Simulation summary

Compound  Space group  Theory  Mean distance from Co to its 12 nearest neighbours [Å]
Fe5Co2Ni5  C2/m  PBEsol  2.467